Simulation summary

amorphous InGaZnO4 of low density (5.24 g/cm³), Ga atom (bonded to 4 O; 3.80 Å from the defect) at an O vacancy (charge 0; the missing O was bonded to 2 Ga and 1 Zn; nearest metals Zn at 1.5 Å, Ga at 1.5 Å, Ga at 2.6 Å, In at 3.3 Å and In at 3.8 Å) by HSE06 on r2SCAN geometries (remark: such values missed their lab check; a learned potential made the glass; includes a lasting rearrangement of the glass) => ⁷¹Ga C_Q 19.1 MHz